Calculated properties

Calculations on SrBiSe2F (space group P21/m) (temperature: 900, bands: hse06, carriers: electrons, doping: 19) with AMSET without the carriers' screening of phonons (r²SCAN's bands fitted to HSE06's, with spin-orbit coupling) yield an intrinsic electron–polar-phonon scattering rate at 900 K of 292.6 per ps and a S (AMSET, ne = 10¹⁹ cm⁻³, T = 900 K) of -311 μV/K. Calculations on tetragonal AgInSe2 (temperature: 900, bands: hse06, carriers: electrons, doping: 19) with AMSET without the carriers' screening of phonons (r²SCAN's bands fitted to HSE06's, with spin-orbit coupling) yield an intrinsic electron–polar-phonon scattering rate at 900 K of 74.2 per ps and a S (AMSET, ne = 10¹⁹ cm⁻³, T = 900 K) of -174 μV/K. Calculations on Ga4SnSb2Te (space group I-4) (temperature: 900, bands: hse06, carriers: electrons, doping: 19) with AMSET without the carriers' screening of phonons (r²SCAN's bands fitted to HSE06's, with spin-orbit coupling) yield an intrinsic electron–polar-phonon scattering rate at 900 K of 18.2 per ps and a S (AMSET, ne = 10¹⁹ cm⁻³, T = 900 K) of -298 μV/K.